SrCa₂TeO₆ in R-3, no. 148
functional: GW (G0W0 from PBEsol)
theoretical widest band gap in the vicinity of the Fermi level: 5.576 eV
theoretical HOMO-LUMO gap: 5.576 eV

Cd₄Zn₂S₅Te in Cm, no. 8
functional: HSE06
theoretical widest band gap in the vicinity of the Fermi level: 1.253 eV
theoretical HOMO-LUMO gap: 1.253 eV

Cs2Hg3I8 in Cm, neutral I vacancy (site 2 of 5), 26-atom cell
functional: PBEsol
remark: doubtful: the moment doesn't fit the electron count, so bands are partly filled on this k-mesh
theoretical widest band gap in the vicinity of the Fermi level: 1.048 eV
theoretical HOMO-LUMO gap: 0.000 eV

potassium manganese chloride in P2₁/m, no. 11, neutral potassium vacancy, cell size N_atoms = 30
functional: HSE06
remark: not the ground state
theoretical widest band gap in the vicinity of the Fermi level: 3.616 eV
theoretical HOMO-LUMO gap: 0.255 eV
total spin magnetic moment of the cell: 29 Bohr magnetons
largest on-site spin moment: 4.477 Bohr magnetons